Simulation summary

* HfSnS<sub>4</sub> [P-3m1], at 0.5 GPa: PBE+D3(BJ) direction-averaged hole mass m<sub>h</sub> (harmonic mean) 0.675 m_0